Simulation summary

Ca₂AuB (R3m); GGA-PBEsol; average volume per atom 24.6 Å3/atom